DFT results

According to r2SCAN + spin-orbit coupling, LaSF (P-6m2) has a valence split off energy of 0.17 eV, a valence spin splitting of 0.00 meV and a conduction spin splitting of 0.00 meV.
At the r2SCAN + spin-orbit coupling level, tetragonal ordered ZnTe₀.₅Se₀.₅ (I-42d, no. 122) shows a valence split off energy of 0.63 eV, a valence spin splitting of 0.00 meV and a conduction spin splitting of 0.00 meV.
According to r2SCAN + spin-orbit coupling, triclinic ordered Ge₀.₀₆₂₅Si₀.₉₃₇₅ (P-1, no. 2) has a valence split off energy of 0.063 eV, a valence spin splitting of 0.00 meV, a valence spin splitting coefficient α of 0.00 eV Å, a conduction spin splitting of 0.00 meV and a conduction spin splitting coefficient α of 0.00 eV Å.
At the r2SCAN + spin-orbit coupling level, delta-K₃AlF₆ shows a valence split off energy of 0.032 eV, a valence spin splitting of 0.00 meV, a valence spin splitting coefficient α of 0.00 eV Å, a conduction spin splitting of 0.00 meV and a conduction spin splitting coefficient α of 0.00 eV Å.
At the r2SCAN + spin-orbit coupling level, tetragonal ordered Mg₀.₅Zn₀.₅Te (P-4m2, no. 115) shows a valence split off energy of 0.84 eV, a valence spin splitting of 0.00 meV, a conduction spin splitting of 0.00 meV and a conduction spin splitting coefficient α of 0.10 eV Å.
At the r2SCAN + spin-orbit coupling level, ZnCo2Se4 (Fd-3m) shows a valence split off energy of 0.47 eV, a valence spin splitting of 0.00 meV, a valence spin splitting coefficient α of 0.00 eV Å, a conduction spin splitting of 0.00 meV and a conduction spin splitting coefficient α of 0.00 eV Å.
According to r2SCAN + spin-orbit coupling, monoclinic Sr₆TeSe₅ (C2/m, no. 12) has a valence split off energy of 0.52 eV, a valence spin splitting of 0.00 meV, a valence spin splitting coefficient α of 0.00 eV Å, a conduction spin splitting of 0.00 meV and a conduction spin splitting coefficient α of 0.00 eV Å.
According to r2SCAN + spin-orbit coupling, cubic Cs₃IrH₆ (Fm-3m, no. 225) has a valence split off energy of 0.60 eV, a valence spin splitting of 0.00 meV, a valence spin splitting coefficient α of 0.00 eV Å, a conduction spin splitting of 0.00 meV and a conduction spin splitting coefficient α of 0.00 eV Å.
At the r2SCAN + spin-orbit coupling level, cubic CaSc₂S₄ (Fd-3m, no. 227) shows a valence split off energy of 0.087 eV, a valence spin splitting of 0.00 meV, a valence spin splitting coefficient α of 0.00 eV Å, a conduction spin splitting of 0.00 meV and a conduction spin splitting coefficient α of 0.00 eV Å.
According to r2SCAN + spin-orbit coupling, rhombohedral Li₃PdGa₃O₈ (R-3m, no. 166) has a valence split off energy of 0.072 eV, a valence spin splitting of 0.00 meV, a valence spin splitting coefficient α of 0.00 eV Å, a conduction spin splitting of 0.00 meV and a conduction spin splitting coefficient α of 0.00 eV Å.
According to r2SCAN + spin-orbit coupling, rhombohedral ordered Sr₀.₅Ca₀.₅S (R-3m, no. 166) has a valence split off energy of 0.098 eV, a valence spin splitting of 0.00 meV, a valence spin splitting coefficient α of 0.00 eV Å, a conduction spin splitting of 0.00 meV and a conduction spin splitting coefficient α of 0.00 eV Å.
According to r2SCAN + spin-orbit coupling, cubic LaNiSb (F-43m, no. 216) has a valence split off energy of 0.12 eV, a valence spin splitting of 0.00 meV and a conduction spin splitting of 3 meV.
According to r2SCAN + spin-orbit coupling, orthorhombic Sc₂SeS₂ (Immm, no. 71) has a valence split off energy of 0.22 eV, a valence spin splitting of 0.00 meV, a valence spin splitting coefficient α of 0.00 eV Å, a conduction spin splitting of 0.00 meV and a conduction spin splitting coefficient α of 0.00 eV Å.
At the r2SCAN + spin-orbit coupling level, Hf2Ru3Sb2 (R3m) shows a valence split off energy of 0.063 eV, a valence spin splitting of 0.00 meV, a valence spin splitting coefficient α of 0.13 eV Å and a conduction spin splitting of 26 meV.
At the r2SCAN + spin-orbit coupling level, tetragonal LiBe₂AlS₄ (I-42m, no. 121) shows a valence split off energy of 0.086 eV, a valence spin splitting of 0.00 meV and a conduction spin splitting of 0.00 meV.
According to r2SCAN + spin-orbit coupling, trigonal CaAlSnH (P3m1, no. 156) has a valence split off energy of 0.38 eV, a valence spin splitting of 0.00 meV and a conduction spin splitting of 0.00 meV.
At the r2SCAN + spin-orbit coupling level, CuGaSiSe4 (I-4) shows a valence split off energy of 0.15 eV, a valence spin splitting of 0.00 meV, a valence spin splitting coefficient α of 0.12 eV Å and a conduction spin splitting of 0.00 meV.
At the r2SCAN + spin-orbit coupling level, tetragonal K₂BaGeSe₄ (I-42m, no. 121) shows a valence split off energy of 0.18 eV, a valence spin splitting of 0.00 meV, a valence spin splitting coefficient α of 0.10 eV Å and a conduction spin splitting of 0.00 meV.
At the r2SCAN + spin-orbit coupling level, cubic CdCo₂Se₄ (Fd-3m, no. 227) shows a valence split off energy of 0.46 eV, a valence spin splitting of 0.00 meV, a valence spin splitting coefficient α of 0.00 eV Å, a conduction spin splitting of 0.00 meV and a conduction spin splitting coefficient α of 0.00 eV Å.
At the r2SCAN + spin-orbit coupling level, ZnIn2SnP4 (I-42m) shows a valence split off energy of 0.086 eV, a valence spin splitting of 0.00 meV and a conduction spin splitting of 0.00 meV.
At the r2SCAN + spin-orbit coupling level, Na2BaS2 (P-3m1) shows a valence split off energy of 0.10 eV, a valence spin splitting of 0.00 meV, a valence spin splitting coefficient α of 0.00 eV Å, a conduction spin splitting of 0.00 meV and a conduction spin splitting coefficient α of 0.00 eV Å.
At the r2SCAN + spin-orbit coupling level, cubic TaMnRuSn (F-43m, no. 216) shows a valence split off energy of 0.083 eV, a valence spin splitting of 0.00 meV and a conduction spin splitting of 0.00 meV.
According to r2SCAN + spin-orbit coupling, trigonal BaAg₂Se₂ (P-3m1, no. 164) has a valence split off energy of 0.21 eV, a valence spin splitting of 0.00 meV, a valence spin splitting coefficient α of 0.00 eV Å, a conduction spin splitting of 0.00 meV and a conduction spin splitting coefficient α of 0.00 eV Å.
At the r2SCAN + spin-orbit coupling level, RbF (Pm-3m) shows a valence split off energy of 0.092 eV, a valence spin splitting of 0.00 meV, a valence spin splitting coefficient α of 0.00 eV Å, a conduction spin splitting of 0.00 meV and a conduction spin splitting coefficient α of 0.00 eV Å.
According to r2SCAN + spin-orbit coupling, trigonal Ca₂SeBr₂ (P-3m1, no. 164) has a valence split off energy of 0.38 eV, a valence spin splitting of 0.00 meV, a valence spin splitting coefficient α of 0.00 eV Å, a conduction spin splitting of 0.00 meV and a conduction spin splitting coefficient α of 0.00 eV Å.
According to r2SCAN + spin-orbit coupling, tetragonal ordered Sr₀.₂₅Ca₀.₇₅Se (P4/mmm, no. 123) has a valence split off energy of 0.40 eV, a valence spin splitting of 0.00 meV, a valence spin splitting coefficient α of 0.00 eV Å, a conduction spin splitting of 0.00 meV and a conduction spin splitting coefficient α of 0.00 eV Å.
At the r2SCAN + spin-orbit coupling level, orthorhombic HgCd₂SeS₂ (Cmc2₁, no. 36) shows a valence split off energy of 0.12 eV, a valence spin splitting of 0.00 meV and a conduction spin splitting of 0.00 meV.
According to r2SCAN + spin-orbit coupling, rhombohedral Li₃Sc₃ZrS₈ (R-3m, no. 166) has a valence split off energy of 0.10 eV, a valence spin splitting of 0.00 meV, a valence spin splitting coefficient α of 0.00 eV Å, a conduction spin splitting of 0.00 meV and a conduction spin splitting coefficient α of 0.00 eV Å.
At the r2SCAN + spin-orbit coupling level, monoclinic K₂CaThSe₄ (P2/m, no. 10) shows a valence split off energy of 0.30 eV, a valence spin splitting of 0.00 meV, a valence spin splitting coefficient α of 0.00 eV Å, a conduction spin splitting of 0.00 meV and a conduction spin splitting coefficient α of 0.00 eV Å.
According to r2SCAN + spin-orbit coupling, rhombohedral Ba₃YScS₆ (R-3c, no. 167) has a valence split off energy of 0.12 eV, a valence spin splitting of 0.00 meV, a valence spin splitting coefficient α of 0.00 eV Å, a conduction spin splitting of 0.00 meV and a conduction spin splitting coefficient α of 0.00 eV Å.
At the r2SCAN + spin-orbit coupling level, orthorhombic CdBeS₂ (Pna2₁, no. 33) shows a valence split off energy of 0.075 eV, a valence spin splitting of 0.00 meV and a conduction spin splitting of 0.00 meV.
According to r2SCAN + spin-orbit coupling, cubic TiAuGa (F-43m, no. 216) has a valence split off energy of 0.48 eV, a valence spin splitting of 0.00 meV, a conduction spin splitting of 17 meV and a conduction spin splitting coefficient α of 0.29 eV Å.